Ziman's formula (on r2SCAN's electron-phonon coupling, with PBEsol's spin-orbit correction) run on lanthanum palladium antimonide La2Pd6Sb (C2/m) finished: temperature coefficient of the phonon-limited resistivity at room temperature (r2SCAN, with any spin-orbit correction) = 0.344 % per K
AMSET without the carriers' screening of phonons (r2SCAN's bands fitted to HSE06's, with spin-orbit coupling) run on PbGe3Se4 (Pm) finished: hole mobility at 600 K (AMSET) = 10 cm²/Vs, maximum p-type power factor at 600 K from AMSET = 7.0 μW/(cm K²), Seebeck coefficient calculated with AMSET at 600 K and a hole concentration of 10¹⁹ cm⁻³ = 395 uV/K, peak p-type ZT at 600 K with an assumed lattice thermal conductivity = 0.33, AMSET hole mobility along the second-best axis at 600 K = 12 cm²/Vs, intrinsic hole–polar-phonon scattering rate at 600 K = 192.4 per ps
r2SCAN+U run on rhombohedral indium sesquioxide finished: theoretical density = 7.23 g/cc, energy relative to competing phases = 21 meV/atom [experimental value: density = 7.31 g/cm³ (corundum type, calculated from cell)]
the Boltzmann equation for a metal (r2SCAN, scaled by Ziman's formula, with PBEsol's spin-orbit correction) run on CuGeAsTe (R3m) finished: Ziman resistivity ρe-ph at T = 77 K (r²SCAN plus SOC correction, if any) = 9.74 μΩ-cm
r2SCAN meta-GGA run on Ba2LaMn2O7 (I4/mmm) finished: net spin moment = 0.0 μB/atom
Ziman's formula (on r2SCAN's electron-phonon coupling, with PBEsol's spin-orbit correction) run on intermetallic BaZn2Sn2 (P4/nmm) finished: temperature coefficient of the phonon-limited resistivity at room temperature (r2SCAN, with any spin-orbit correction) = 0.344 % per K
r2SCAN+rVV10 run on indium bismuth arsenide In4Bi3As (P-43m) finished: theoretical density = 6.85 g/cc, atomization energy per atom = 2.75 eV atom⁻¹, D(EF) = 0.02 per eV per atom
r2SCAN+U run on magnesite (magnesium carbonate) finished: a-axis lattice thermal conductivity κ_lat at room temperature (r2SCAN+U, phonon BTE) = 17.79 W/m-K, κ_lat,b (300 K, BTE, r²SCAN+U) = 17.79 W/m-K, κL along c at room temperature (r2SCAN+U, phonon BTE) = 17.67 W/m-K, maximum directional κL at room temperature from the r2SCAN+U phonon Boltzmann transport equation = 17.79 W/m-K, mean free path at which the normalized cumulative κph reaches 0.5 at room temperature in r²SCAN+U BTE calculations = 21.8 nm, average lattice thermal conductivity of the isotopically pure crystal at room temperature (BTE, r2SCAN+U) = 18.21 W/m-K [experimental value: thermal conductivity = 5.83 W/(m K) (magnesite)]
DD-r2SCANH run on scandium aluminum oxide Sc3Al5O12 (Ia-3d) finished: Eg^dir − Eg (DD-r2SCANH) = 0.03 eV
r2SCAN meta-GGA run on CaTa2Ru3 (P4/mmm) finished: theoretical density = 11.38 g/cc, energy relative to competing phases = -5 meV/atom, atomization energy per atom = 6.49 eV atom⁻¹, D(EF) = 0.28 per eV per atom
HSE06 hybrid DFT run on YMoB4 (Pbam) finished: calculated electronic band gap = 0.5 eV [experimental value: band gap = 0.28 eV (resistivity vs temperature)]
r2SCAN+rVV10 run on intermetallic CaIn7 (Fm-3m) finished: V/N = 26 Å3/atom
r2SCAN+rVV10 run on indium tin sulfide InSnS3 (R-3) finished: κ_lat along the highest-conductivity axis (T = 300 K, r2SCAN+rVV10) = 4.9 W/m-K
r2SCAN+D4 run on titanium tritelluride (P21/m) finished: theoretical density = 6.50 g/cc, energy relative to competing phases = 45 meV/atom, D(EF) = 0.34 per eV per atom
r2SCAN's bands fitted to HSE06's (with spin-orbit coupling) run on Ag2CdSiTeS3 (Cm) finished: HSE06 band gap of the underlying bands, including spin–orbit coupling = 1.49 eV
r2SCAN meta-GGA run on Hf4CN (P-3m1) (remark: the magnetic order is undecided) finished: largest atomic magnetic moment = 0.04 Bohr magnetons, saturation magnetisation μ_0M_s = 0.07 T, abs(P(EF)) = 1 %
HSE06 hybrid DFT run on barium aluminum phosphide Ba3Al2P4 (Pnma) finished: calculated electronic band gap = 2.0 eV
r2SCAN, from the optical spectrum run on scandium zirconium nitride Sc3ZrN4 (Cmmm), wavelength: 633, thickness: 10 finished: intraband plasma energy ħω_p = 5.08 eV
r2SCAN meta-GGA run on intermetallic RbAg3Al2(20-21) surface (P6/mmm) finished: surface energy per unit area = 0.5 J/m²
Boltzmann equation in r2SCAN run on CsErZnTe3 (Cmcm) finished: fraction of the phonon thermal conductivity carried by interband tunneling at room temperature (r2SCAN BTE) = 7.86 %, ratio of maximum to minimum directional lattice thermal conductivity at room temperature from the Boltzmann transport equation with the r2SCAN functional = 4.34, worst-direction phonon thermal conductivity kph at room temperature (Boltzmann transport, r2SCAN) = 0.36 W/m-K, mean relative phonon linewidth at room temperature (BTE, r2SCAN) = 2.54 %, directionally averaged lattice contribution to the thermal conductivity at room temperature (DFT, r2SCAN) = 0.90 W/m-K
strained cells' levels (r2SCAN, without spin-orbit coupling) run on Rb2SiS3 (C2/m) finished: hole deformation potential = 1.3 eV
Boltzmann equation in PET-MAD, on a structure that the potential relaxed and DFT didn't run on zinc indium selenide (I-4), temperature: 300 finished: average κL at room temperature (MLIP, BTE) = 5.32 W/m-K, highest principal lattice thermal conductivity at room temperature from the Peierls–Boltzmann equation with a machine-learned force field = 5.94 W/m-K, phonon thermal conductivity κph in the direction where it is lowest, from the Boltzmann equation with an ML potential at room temperature = 5.01 W/m-K, κL anisotropy (max/min) at room temperature from the phonon BTE with an ML potential = 1.19, Tr(κL)/3 of the isotope-pure crystal at room temperature from the phonon Boltzmann equation with an ML interatomic potential = 5.41 W/m-K, average phonon linewidth-to-frequency ratio at room temperature from the Boltzmann transport equation with a machine-learned interatomic potential = 0.83 %
r2SCAN meta-GGA run on zeta-phase Ta4C3, non-spin-polarized finished: theoretical density = 14.69 g/cc, atomization energy per atom = 8.48 eV atom⁻¹, D(EF) = 0.199 per eV per atom
r2SCAN+rVV10 run on calcium monoaluminate (P21) finished: theoretical density = 2.98 g/cc, energy relative to competing phases = 36 meV/atom, atomization energy per atom = 6.36 eV atom⁻¹ [experimental value: CaAl2O4 (P21/c): density = 2.98 g/cm³]
r2SCAN+rVV10 run on manganese germanide Mn8Ge (Fmmm) finished: shear modulus = 42 GPa, Young modulus = 106 GPa
r2SCAN+rVV10 run on orthorhombic rubidium perchlorate(102) surface finished: surface energy per unit area = 0.3 J/m²
r2SCAN meta-GGA run on LiSb3O8(001) surface (P21/c) finished: surface energy per unit area = 1.1 J/m²
r2SCAN meta-GGA run on erbium iron boride ErFe4B (P6/mmm), (11-20)-oriented surface finished: surface energy per unit area = 2.3 J/m²
phonons at Γ and the response to a field (r2SCAN+rVV10) run on TaI2Br2 (Immm) finished: static dielectric constant used in AMSET = 7.6, effective polar phonon frequency in energy units = 18 meV
a fit to the RPA's screening (on r2SCAN's bands) run on wurtz-stannite CdCu2SiS4 finished: inverse screening length = 1.30 Å⁻¹
r2SCAN meta-GGA run on Y2CoRu3 (R-3m) finished: B0 = 155 GPa
r2SCAN meta-GGA run on Pd8GeTe2 (R3c) finished: B0 = 143 GPa